{"formula": "NbMoCr2C2", "sg": "Pm", "xc": "DFT (r2SCAN)", "density of states N(E) averaged over approximately EF ± 0.2 eV [states/eV per atom]": 0.759, "shear modulus (VRH average) [GPa]": 136.8, "E_Hill [GPa]": 352.2, "ν_VRH": 0.288, "polycrystalline longitudinal sound velocity [km s⁻¹]": 7.747, "S-wave velocity of the polycrystalline material [km s⁻¹]": 4.230}
{"formula": "Cu3AsTe4", "sg": "Pm", "xc": "DFT (r2SCAN)", "density of states N(E) averaged over approximately EF ± 0.2 eV [states/eV per atom]": 0.508}
{"formula": "Mn₆ZnGe", "sg": "P6̄m2", "xc": "DFT (LDA)", "density of states N(E) averaged over approximately EF ± 0.2 eV [states/eV per atom]": 1.227, "spin polarisation of the electronic states near the Fermi level [%]": 17.78, "maximum local spin moment [μB]": 2.823}
{"formula": "V₄C₂SnPb", "sg": "P6̄m2", "xc": "hybrid DFT (HSE06)", "remark": "doubtful: the average over energy may be far from the value at the Fermi level itself, and can even change the other way", "density of states N(E) averaged over approximately EF ± 0.2 eV [states/eV per atom]": 0.352}